Within HSE06, Ag2ZnSiS4 [Pc] is found to have a computed bandgap of 2.96 eV. As measured, it has an optical gap of 3.28 eV.